DFT results

We ran r²SCAN on monoclinic Y2FeCrO6 (P2_1/c) and found that its quadrupole splitting of ⁵⁷Fe is 0.22 mm/s.

We ran r²SCAN on Li2FeInO4 (I-4m2) and found that its quadrupole splitting of ⁵⁷Fe is 0.62 mm/s.